Calculated properties

compound  symmetry  system  method  remark  result
Sc3Hf2ZrN6  C2/m  neutral Sc-on-Hf antisite, 36-atom cell  SOGGA11  -  D(E) averaged from about 0.4 eV below to about 0.4 eV above E_F 0.216 states/eV per atom
Hf2Nb2CN3  P4/mmm  neutral Nb vacancy (V_Nb), 32-atom supercell  DFT-PBEsol  -  D(E) averaged from about 0.4 eV below to about 0.4 eV above E_F 0.342 states/eV per atom
BaAg2InSe4  I-42m  -  HISS  -  D(E) averaged from about 0.2 eV below to about 0.2 eV above E_F 0.283 states/eV per atom
InGaSe3  Cc  (010) surface, 11.9 Å film  DFT-PBEsol  -  ionization energy 5.76 eV
Cd2SnGeAs4  I-42m  -  PET-OMat-S (machine-learned potential)  -  enthalpy of formation -0.07 eV per atom
(110)-oriented Ba3Zn4Ge2 surface  C2/m  12.4 Å thick film  DFT-r2SCAN  -  E_surf 0.79 J/m²
Nb2PtNi  I4/mmm  neutral Nb vacancy (V_Nb), 36-atom supercell, referenced to the pure elements  DFT-PBEsol  -  energy of formation 2.27 eV
Mg2Zn3S4Se  Cm  neutral Zn vacancy (next to 3 S and 1 Se), 30-atom cell  DFT-HSE06  doubtful  total magnetic moment per cell 1.999 μB
(001)-oriented V2Al3 surface  P4_132  10.0 Å thick film  HSEsol  -  D(E) averaged from about 0.2 eV below to about 0.2 eV above E_F 0.406 states/eV per atom
Sr2CaAu2  P4/mbm  -  DFT-r2SCAN  doubtful: it includes the strain energy of another functional's geometry  enthalpy of formation -0.70 eV per atom
Rb2NbF6  P-3m1  O substituting for F, 8.33% O  DFT-r2SCAN  -  D(E) averaged from about 0.4 eV below to about 0.4 eV above E_F 0.593 states/eV per atom
(110)-oriented YAg2Al surface  Fm-3m  4.8 Å thick film  HISS  -  D(E) averaged from about 0.2 eV below to about 0.2 eV above E_F 0.342 states/eV per atom